First-principles data

When an O atom (bonded to 2 Ga and 2 Zn at 1.89 to 2.25 Å) in amorphous gallium zinc oxide with an atomic Ga:Zn ratio of 1:2 (pristine structure from quench run 2) is calculated with r2SCAN (remark: such values missed their lab check; a learned potential made the glass; the sign means little, as η is near 1), the ¹⁷O C_Q is -3.34 MHz and the quadrupolar asymmetry parameter ηQ is 0.95.